Computed values

Calculations on Al on Si's site next to C on Si's site in beta-Si3N4 in P63/m (charge -1, atom: N with 1 C at 1.45 Å, 1 Si at 1.73 Å and 1 Al at 1.86 Å, 1.4 Å from the defect) with DFT-r2SCAN yield a Bader charge of N (ground state) of -1.82 e and a change in the Bader charge of N (from the perfect crystal) of 0.49 e.